With r²SCAN, we obtain for ordered GeHf₀.₅Ti₀.₅O₃ in P4/mmm, #123 (in the unit cell of Sn₂HfTiO₆) a mean electron mass of 0.28 m_e.
Calculations on lanthanum yttrium oxide (La₄Y₂O₉) in C2/m, #12 with LDA (VWN) yield a mean electron mass of 1.25 m_e.
Calculations on B₄N₃P in Cm, #8 ([010]–[100] shear strain: +2.4%) with GFN1-xTB (tight binding) (remark: doubtful) yield a mean electron mass of 1.82 m_e.
Calculations on ordered W₀.₅Mo₀.₅S₂ in P6̄m2, #187 with PBE+D3(BJ) yield a mean electron mass of 0.55 m_e.
Calculations on a sheet of GeBi₂Te₄ with GGA-PBEsol (remark: doubtful: the gap is so narrow that the bands may be inverted) yield a mean electron mass of 0.08 m_e.
With SCAN, we obtain for yttrium monoaluminate in R32, #155 (ε_[0001] = -1%, uniaxial) a mean electron mass of 0.55 m_e.
With LAK, we obtain for WMoS3Se in P3m1 (+1.2% biaxial strain in the (0001) plane) a mean electron mass of 0.41 m_e.
Calculations on beryllium zinc hydride (Be₂ZnH₆) in C222, #21 with GGA-PBEsol (remark: doubtful) yield a mean electron mass of 0.49 m_e.
Calculations on hafnium zirconium titanium oxide (HfZrTiO₆) in P3m1, #156 with GGA-PBE yield a mean electron mass of 1.97 m_e.
With GGA-PBEsol, we obtain for manganese zirconium oxide (MnZrO₃) in R3̄, #148 (ε_[11̄00] = +0.8%, uniaxial) (remark: doubtful) a mean electron mass of 2.37 m_e.
With GGA-PBEsol, we obtain for ordered PbZr₀.₅Ti₀.₅O₃ in P4mm, #99 (+1.5% strain along the [100] axis, no transverse cell relaxation) (remark: doubtful) a mean electron mass of 0.85 m_e.
Calculations on scandium copper sulfide (ScCuS₂) in P3m1, #156 with r²SCAN yield a mean electron mass of 0.82 m_e.
Calculations on a sheet of Ge₅SnO₆ with r²SCAN yield a mean electron mass of 0.88 m_e.
With GGA-PBEsol, we obtain for ordered GaP₀.₄As₀.₆ in Imm2, #44 a mean electron mass of 0.06 m_e.
Calculations on ordered Rb₀.₇₅Cs₀.₂₅Cl₀.₇₅I₀.₂₅ in Pm3̄m, #221 (ε_[110] = -1%, uniaxial) with LDA yield a mean electron mass of 0.37 m_e.
With GGA-PBEsol, we obtain for ordered Hf₀.₂Zr₀.₈O₂ in R3̄m, #166 a mean electron mass of 0.85 m_e.
With LDA, we obtain for Ge₂CO₂ in I4̄m2, #119 a mean electron mass of 0.27 m_e.
With GGA-PBEsol, we obtain for KSrHfBiO₆ in F4̄3m, #216 (remark: doubtful) a mean electron mass of 0.37 m_e.
With GGA-PBE, we obtain for yttrium indium aluminum nitride (YInAl₂N₄) in P4/mmm, #123 a mean electron mass of 0.16 m_e.
With LDA, we obtain for magnesium tin sulfide (MgSnS₂) in P4mm, #99 (remark: doubtful) a mean electron mass of 0.33 m_e.
Calculations on double perovskite strontium magnesium tungstate in I4/m, #87 (biaxially strained by -2% in the (001) plane) with GGA-PBE (remark: doubtful) yield a mean electron mass of 1.28 m_e.
With GGA-PBEsol, we obtain for GeSi13 in Cm a mean electron mass of 0.26 m_e.
With GGA-PBE, we obtain for berlinite aluminium orthophosphate in P3₂21, #154 ([0001]–[112̄0] shear strain: +6.75%) a mean electron mass of 0.52 m_e.
Calculations on cubic double perovskite barium yttrium niobate (ε_[111] = -0.75%, uniaxial) with GGA-PBE (remark: doubtful) yield a mean electron mass of 0.70 m_e.